Simulation summary

* Al$_4$CrHf (Pmma, no. 51): MACE-MPA-0 (machine-learned potential) (remark: without LO-TO splitting) highest Γ-point phonon frequency 424 1/cm
* IrTa$_4$ (I4/m, no. 87): PET-MAD-S 1.6 (machine-learned potential) (remark: without LO-TO splitting) highest Γ-point phonon frequency 174 1/cm
* Ba$_2$N$_2$At (C2/c, no. 15): PET-MAD-S 1.6 (machine-learned potential) (remark: without LO-TO splitting) highest Γ-point phonon frequency 1327 1/cm
* RuZr$_5$ (P4/mmm, no. 123): PBEsol (remark: without LO-TO splitting) highest Γ-point phonon frequency 220 1/cm
* Hf3S4Se2 (P31m): rVV10 (remark: without LO-TO splitting) highest Γ-point phonon frequency 302 1/cm
* Au$_2$Ca$_2$Ba (I4/mmm, no. 139): PBEsol (remark: without LO-TO splitting) highest Γ-point phonon frequency 227 1/cm
* In$_2$AgAu$_6$ (P4$_2$/mnm, no. 136): r2SCAN (remark: without LO-TO splitting) highest Γ-point phonon frequency 140 1/cm
* Pb2CdSeTe2 (C2/m): PBEsol (remark: without LO-TO splitting) highest Γ-point phonon frequency 126 1/cm
* Co2AgAl (P-6m2): PET-OMat-S (machine-learned potential) (remark: without LO-TO splitting) highest Γ-point phonon frequency 326 1/cm
* SnIn$_6$Ba$_2$ (P$\bar{3}$m1, no. 164): PBEsol (remark: without LO-TO splitting) highest Γ-point phonon frequency 139 1/cm
* NiCo$_3$ (I4/mmm, no. 139): EAM (force field) (remark: without LO-TO splitting) highest Γ-point phonon frequency 316 1/cm
* YFrO$_2$ (P6$_3$/mmc, no. 194): PET-MAD-S 1.6 (machine-learned potential) (remark: without LO-TO splitting) highest Γ-point phonon frequency 490 1/cm
* PtRu$_6$ (R$\bar{3}$m, no. 166): PET-OMAD-S (machine-learned potential) (remark: without LO-TO splitting) highest Γ-point phonon frequency 237 1/cm
* InCuPdTi (F$\bar{4}$3m, no. 216): MACE-MPA-0 (machine-learned potential) (remark: without LO-TO splitting) highest Γ-point phonon frequency 170 1/cm
* CuPt$_2$Ti (P4/mmm, no. 123): PBEsol (remark: without LO-TO splitting) highest Γ-point phonon frequency 264 1/cm
* PtRh$_4$ (I4/m, no. 87): PBEsol (remark: without LO-TO splitting) highest Γ-point phonon frequency 216 1/cm
* Cu$_3$AgTi$_2$ (P3m1, no. 156): PBEsol (remark: without LO-TO splitting) highest Γ-point phonon frequency 255 1/cm
* AlCo$_2$YC (Cmcm, no. 63): PBEsol (remark: without LO-TO splitting) highest Γ-point phonon frequency 924 1/cm
* Cu$_6$Pt (R$\bar{3}$m, no. 166): MEAM (force field) (remark: without LO-TO splitting) highest Γ-point phonon frequency 269 1/cm
* Cu$_4$Pt (I4/mmm, no. 139): PBEsol (remark: without LO-TO splitting) highest Γ-point phonon frequency 252 1/cm
* Al$_4$Cu$_2$Co (Cm, no. 8): PBEsol (remark: without LO-TO splitting) highest Γ-point phonon frequency 370 1/cm
* TaRh2Al (I4/mmm): PBEsol (remark: without LO-TO splitting) highest Γ-point phonon frequency 312 1/cm
* Zn$_3$Ag$_4$ (I4/mmm, no. 139): PBEsol (remark: without LO-TO splitting) highest Γ-point phonon frequency 175 1/cm
* In$_3$Ir$_2$ (P$\bar{3}$m1, no. 164): PBEsol (remark: without LO-TO splitting) highest Γ-point phonon frequency 199 1/cm
* TlPbCsCl$_6$ (P312, no. 149): PBEsol (remark: without LO-TO splitting) highest Γ-point phonon frequency 239 1/cm
* BiInS$_2$ (P2$_1$/m, no. 11): PET-OMAD-S (machine-learned potential) (remark: without LO-TO splitting) highest Γ-point phonon frequency 321 1/cm
* CoNi3Cu2 (Pmn21): r2SCAN (remark: without LO-TO splitting) highest Γ-point phonon frequency 293 1/cm
* ordered Hg$_{0.5}$Zn$_{0.5}$S (Pna2$_1$, no. 33): Stillinger-Weber (force field) (remark: without LO-TO splitting) highest Γ-point phonon frequency 443 1/cm
* NbVMo3 (Cmcm): PET-MAD-S 1.6 (machine-learned potential) (remark: without LO-TO splitting) highest Γ-point phonon frequency 263 1/cm
* Hg$_2$Cd$_2$MgSe$_5$ (I$\bar{4}$m2, no. 119): PBEsol (remark: without LO-TO splitting) highest Γ-point phonon frequency 289 1/cm
* GaNi$_3$Pt$_4$ (I4/mmm, no. 139): r2SCAN (remark: doubtful; without LO-TO splitting) highest Γ-point phonon frequency 243 1/cm
* Al$_3$Ag$_7$ (Pmm2, no. 25): PBEsol (remark: without LO-TO splitting) highest Γ-point phonon frequency 283 1/cm